Calculated properties

| formula | space group | system | theory | remark | result | expt. |
|---|---|---|---|---|---|---|
| TiNbAl2 | Fm-3m | on the lattice of TiNbRu2 | DFT (PBEsol) | doubtful | DOS near E_F (about ±0.2 eV) 0.889 states/eV per atom | - |
| CdS | Cmc21 | - | DFT (PBEsol) | - | a 4.133 angstrom; b-axis lattice constant 7.157 angstrom; cell parameter along the c axis 6.725 angstrom; mass density 4.824 g/cm³; average nearest-neighbour interatomic distance 2.526 angstrom; mean nearest-neighbour (NN) distance of sulfur for a coordination number of 4 2.528 angstrom | CdS (hexagonal, P63mc): density = 4.83 g/cm³ (293 K) |
| Rh | P63/mmc | - | DFT (r2SCAN) | - | phonon resistivity ρ_ph perpendicular to c at room temperature 8.252 μΩ-cm; phonon contribution to the c-axis resistivity at room temperature 7.449 μΩ-cm; λ 0.453; electron mean free path (EMFP) at room temperature 5.682 nm | Rh (Fm-3m): resistivity = 4.51 μΩ cm (293 K, cold worked), resistivity = 4.7 μΩ cm (273 K, electrodeposit), electron–phonon coupling constant = 0.27 (empirical, from tunnelling, Tc and specific heat) |
| AuCrS2 | R-3m, #166 | ε_biax = +2% in the (10-10) plane, all other strains zero | hybrid DFT (HSE06) | - | theoretical bandgap 1.8 eV | - |